Computed values

compound	symmetry	system	functional	result
FeAsO3	#148	element: O	r²SCAN+U	energy of a vacancy of O in a face 3.54 eV
SrLi2Br4	#2	-	r²SCAN	density 3.43 g/cm³; energy above competing phases 25 meV/atom; cohesive energy 3.48 eV/atom